First-principles data

At the AM05 level, NaCu4Se2S2 (P3m1) (remark: doubtful: it includes the strain energy of another functional's geometry) shows an excess enthalpy over a mechanical mixture of P3̄m1 NaCu₄S₄ and P3̄m1 NaCu₄Se₄ of 12.69 meV/atom.